First-principles data

HSE06 predicts that the (100) surface of Pd3Cu7 in C2/m (19.3 Å film) has a computed band gap of 0.00 eV.

r²SCAN gives the (11-20) surface of CaRhSb2 in R3m (4.3 Å film) a computed band gap of 0.00 eV.

r²SCAN gives HgZn<sub>4</sub>STe<sub>4</sub> in F222 a computed band gap of 1.01 eV.

HSE06 predicts that the (10-10) surface of HfTaN2 in P-3m1 (5.2 Å film) has a computed band gap of 0.00 eV.

LDA gives the (11-20) surface of Sc4InGaN2 in P-6m2 (8.0 Å film) a computed band gap of 0.00 eV.

r²SCAN gives a (11-20)-oriented surface of magnesium hafnium carbide MgHf<sub>2</sub>C in R3m (4.9 Å thick film) a computed band gap of 0.00 eV.

HSE06+D3 predicts that a sheet of IrPS3Se in C2/m (1 layer) has a computed band gap of 2.58 eV.

r²SCAN+rVV10 gives a (110)-oriented surface of intermetallic Ru<sub>2</sub>PtNiAl<sub>4</sub> in P4/mmm (10.6 Å thick film) a computed band gap of 0.00 eV.

HSEsol predicts that a (100)-oriented surface of K<sub>2</sub>CdSbH in P2<sub>1</sub>/m (7.1 Å thick film) has a computed band gap of 1.24 eV.

HSEsol predicts that SiSbS3 in #148 has a computed band gap of 1.28 eV.

PBEsol gives a (010)-oriented surface of scandium oxide ScO<sub>2</sub> in C2/m (8.4 Å thick film) a computed band gap of 2.71 eV.

HSE06 predicts that the (100) surface of Hf2CuGa2 in P4/mbm (12.7 Å film) has a computed band gap of 0.00 eV.